HSE06 on r²SCAN geometries predicts that the recoil ejection of HfS from the surface of rearranged form of bare monoclinic HfO2(001), then modified (O replaced by S: 2.8 per nm²) (kick along the outward normal to the group HfS as a whole with ligands that it shared with its neighbours, which has 4 Hf-O, 1 Hf-S and 1 S-Hf bonds to the surface and whose Hf lies 1.16 Å below the highest atom, 1.06 nm² cell at 0 K) (remark: not checked against measurements) has an energy to remove a neutral HfS fragment to infinity without any relaxation of 19.53 eV.